According to PBEsol, a neutral As interstitial in Ga2PAs (R3m) (32-atom cell, from the pure elements) has a formation enthalpy of 3.8 eV.